Crystal & Symmetry & Method & Remark & Result \\
\hline
AgLi2S4Sb & I-4 & r2SCAN & - & highest lattice vibrational frequency 405 1/cm; highest long-wavelength LO phonon frequency ωLO 405 1/cm; average phonon frequency 219 1/cm; Debye temperature from the mean phonon frequency 420 K; widest gap in the phonon density of states 54 1/cm; zero-point energy correction 40.7 meV per atom \\
bismuth fluoride BiF5 & I4/m & r2SCAN+rVV10 & - & highest lattice vibrational frequency 627 1/cm; highest long-wavelength LO phonon frequency ωLO 627 1/cm; average phonon frequency 263 1/cm; Debye temperature from the mean phonon frequency 505 K; widest gap in the phonon density of states 190 1/cm; zero-point energy correction 48.9 meV per atom \\
strontium bismuth copper sulfide SrBiCuS3 & P21/m & r2SCAN & - & highest lattice vibrational frequency 289 1/cm; highest long-wavelength LO phonon frequency ωLO 286 1/cm; average phonon frequency 148 1/cm; Debye temperature from the mean phonon frequency 285 K; widest gap in the phonon density of states 0 1/cm; zero-point energy correction 27.6 meV per atom \\
HRbS & P21/m & r2SCAN+rVV10 & - & highest lattice vibrational frequency 2649 1/cm; average phonon frequency 433 1/cm; Debye temperature from the mean phonon frequency 831 K; widest gap in the phonon density of states 2227 1/cm; zero-point energy correction 80.6 meV per atom; mass-specific isochoric heat capacity at 298 K 0.524 J/g·K \\
F2Hg3S2 & I213 & r2SCAN & - & highest lattice vibrational frequency 338 1/cm; highest long-wavelength LO phonon frequency ωLO 331 1/cm; average phonon frequency 149 1/cm; Debye temperature from the mean phonon frequency 286 K; widest gap in the phonon density of states 65 1/cm; zero-point energy correction 27.7 meV per atom \\
tantalum nitride TaN & I41md & r2SCAN & - & highest lattice vibrational frequency 615 1/cm; average phonon frequency 379 1/cm; Debye temperature from the mean phonon frequency 726 K; widest gap in the phonon density of states 228 1/cm; zero-point energy correction 70.4 meV per atom; mass-specific isochoric heat capacity at 298 K 0.190 J/g·K \\
thallium bismuth oxide Tl3BiO3 & P21/m & r2SCAN+rVV10 & - & highest lattice vibrational frequency 506 1/cm; highest long-wavelength LO phonon frequency ωLO 506 1/cm \\
calcium silver ruthenium oxide Ca2Ag3RuO6 & C2/m & r2SCAN & - & highest lattice vibrational frequency 677 1/cm; average phonon frequency 300 1/cm; Debye temperature from the mean phonon frequency 575 K; widest gap in the phonon density of states 9 1/cm; zero-point energy correction 55.7 meV per atom; mass-specific isochoric heat capacity at 298 K 0.405 J/g·K \\
Lu2MnS4 thiospinel & - & r2SCAN & - & highest lattice vibrational frequency 345 1/cm; average phonon frequency 190 1/cm; Debye temperature from the mean phonon frequency 364 K; widest gap in the phonon density of states 12 1/cm; zero-point energy correction 35.3 meV per atom; mass-specific isochoric heat capacity at 298 K 0.302 J/g·K \\
bismuth iron aluminum oxide Bi2FeAlO6 & R3 & r2SCAN+U & - & highest lattice vibrational frequency 707 1/cm; average phonon frequency 326 1/cm; Debye temperature from the mean phonon frequency 626 K; widest gap in the phonon density of states 35 1/cm; zero-point energy correction 60.7 meV per atom; mass-specific isochoric heat capacity at 298 K 0.331 J/g·K \\
NbO(PO4) & Pna21 & r2SCAN & - & highest lattice vibrational frequency 1236 1/cm; highest long-wavelength LO phonon frequency ωLO 1234 1/cm; average phonon frequency 476 1/cm; Debye temperature from the mean phonon frequency 913 K; widest gap in the phonon density of states 83 1/cm; zero-point energy correction 88.5 meV per atom \\
Sn2(SO4)3 & R-3 & r2SCAN+rVV10 & - & highest lattice vibrational frequency 1301 1/cm; highest long-wavelength LO phonon frequency ωLO 1301 1/cm; average phonon frequency 497 1/cm; Debye temperature from the mean phonon frequency 953 K; widest gap in the phonon density of states 270 1/cm; zero-point energy correction 92.4 meV per atom \\
Mg7NiO8 & P4/mmm & r2SCAN+U & - & highest lattice vibrational frequency 690 1/cm; highest long-wavelength LO phonon frequency ωLO 688 1/cm; average phonon frequency 392 1/cm; Debye temperature from the mean phonon frequency 752 K; widest gap in the phonon density of states 0 1/cm; zero-point energy correction 72.9 meV per atom \\
BLi3S3 & Pnma & r2SCAN & - & highest lattice vibrational frequency 865 1/cm; highest long-wavelength LO phonon frequency ωLO 864 1/cm; average phonon frequency 318 1/cm; Debye temperature from the mean phonon frequency 610 K; widest gap in the phonon density of states 312 1/cm; zero-point energy correction 59.2 meV per atom \\
calcium zinc cobalt oxide Ca3ZnCoO6 & C2/c & r2SCAN+U & - & highest lattice vibrational frequency 651 1/cm; highest long-wavelength LO phonon frequency ωLO 650 1/cm; average phonon frequency 329 1/cm; Debye temperature from the mean phonon frequency 630 K; widest gap in the phonon density of states 0 1/cm; zero-point energy correction 61.1 meV per atom \\
BaPtO3 & P63mc & r2SCAN & - & highest lattice vibrational frequency 629 1/cm; highest long-wavelength LO phonon frequency ωLO 629 1/cm; average phonon frequency 319 1/cm; Debye temperature from the mean phonon frequency 611 K; widest gap in the phonon density of states 33 1/cm; zero-point energy correction 59.3 meV per atom \\
HgCdTe2 & Cm & r2SCAN+rVV10 & - & highest lattice vibrational frequency 157 1/cm; highest long-wavelength LO phonon frequency ωLO 157 1/cm; average phonon frequency 92 1/cm; Debye temperature from the mean phonon frequency 176 K; widest gap in the phonon density of states 12 1/cm; zero-point energy correction 17.1 meV per atom \\
CsPt2Se3 & R-3m & r2SCAN+rVV10 & - & highest lattice vibrational frequency 232 1/cm; highest long-wavelength LO phonon frequency ωLO 232 1/cm; average phonon frequency 140 1/cm; Debye temperature from the mean phonon frequency 268 K; widest gap in the phonon density of states 11 1/cm; zero-point energy correction 26.0 meV per atom \\
tantalum sulfide TaS4 & C2/c & r2SCAN+rVV10 & - & highest lattice vibrational frequency 531 1/cm; average phonon frequency 253 1/cm; Debye temperature from the mean phonon frequency 485 K; widest gap in the phonon density of states 155 1/cm; zero-point energy correction 47.0 meV per atom; mass-specific isochoric heat capacity at 298 K 0.349 J/g·K \\
Ba2F2Te & I4/mmm & r2SCAN+rVV10 & - & highest lattice vibrational frequency 337 1/cm; highest long-wavelength LO phonon frequency ωLO 337 1/cm; average phonon frequency 146 1/cm; Debye temperature from the mean phonon frequency 280 K; widest gap in the phonon density of states 51 1/cm; zero-point energy correction 27.2 meV per atom \\
Ag3Mg4F12 & Im-3 & r2SCAN & may be too low, without LO-TO splitting & highest lattice vibrational frequency 513 1/cm \\
copper gold indium sulfide Cu2AuInS4 & I-42m & r2SCAN & - & highest lattice vibrational frequency 325 1/cm; average phonon frequency 183 1/cm; Debye temperature from the mean phonon frequency 351 K; widest gap in the phonon density of states 80 1/cm; zero-point energy correction 34.0 meV per atom; mass-specific isochoric heat capacity at 298 K 0.324 J/g·K \\
orthorhombic ZnGeN2 & Pna21 & r2SCAN & - & highest lattice vibrational frequency 822 1/cm; highest long-wavelength LO phonon frequency ωLO 822 1/cm; average phonon frequency 415 1/cm; Debye temperature from the mean phonon frequency 797 K; widest gap in the phonon density of states 115 1/cm; zero-point energy correction 77.2 meV per atom \\
MnPtS4 & C2/m & r2SCAN+rVV10 & may be too low, without LO-TO splitting & highest lattice vibrational frequency 365 1/cm \\
iron gallium selenide FeGa2Se4 & P-42m & r2SCAN & - & highest lattice vibrational frequency 290 1/cm; highest long-wavelength LO phonon frequency ωLO 289 1/cm; average phonon frequency 161 1/cm; Debye temperature from the mean phonon frequency 309 K; widest gap in the phonon density of states 14 1/cm; zero-point energy correction 29.9 meV per atom \\
FrGeCl3 & R3m & r2SCAN+rVV10 & - & highest lattice vibrational frequency 304 1/cm; highest long-wavelength LO phonon frequency ωLO 293 1/cm; average phonon frequency 113 1/cm; Debye temperature from the mean phonon frequency 218 K; widest gap in the phonon density of states 31 1/cm; zero-point energy correction 21.1 meV per atom \\
SbSc3Te3 & I4132 & r2SCAN+rVV10 & - & highest lattice vibrational frequency 257 1/cm; average phonon frequency 139 1/cm; Debye temperature from the mean phonon frequency 266 K; widest gap in the phonon density of states 16 1/cm; zero-point energy correction 25.8 meV per atom; mass-specific isochoric heat capacity at 298 K 0.261 J/g·K \\
Cu8NO11 & Fmm2 & r2SCAN & has imaginary modes; may be too low, without LO-TO splitting & highest lattice vibrational frequency 1412 1/cm \\
calcium titanium nitride Ca7TiN6 & Ibam & r2SCAN & - & highest lattice vibrational frequency 751 1/cm \\
Sc2Se2S & Immm & r2SCAN & - & highest lattice vibrational frequency 369 1/cm; highest long-wavelength LO phonon frequency ωLO 369 1/cm; average phonon frequency 181 1/cm; Debye temperature from the mean phonon frequency 347 K; widest gap in the phonon density of states 0 1/cm; zero-point energy correction 33.6 meV per atom \\
CoSb2O6 & P42/mnm & r2SCAN+U & - & highest lattice vibrational frequency 793 1/cm; average phonon frequency 396 1/cm; Debye temperature from the mean phonon frequency 760 K; widest gap in the phonon density of states 40 1/cm; zero-point energy correction 73.6 meV per atom; mass-specific isochoric heat capacity at 298 K 0.411 J/g·K \\
Y2Mn2O7 & Fd-3m & r2SCAN+U & - & highest lattice vibrational frequency 732 1/cm; average phonon frequency 382 1/cm; Debye temperature from the mean phonon frequency 733 K; widest gap in the phonon density of states 40 1/cm; zero-point energy correction 71.0 meV per atom; mass-specific isochoric heat capacity at 298 K 0.511 J/g·K \\